r²SCAN gives a neutral As vacancy in TaNiAs (Pnma) (As-rich) a unrelaxed formation energy of 2.68 eV and a change of net moment of 0.0 μB.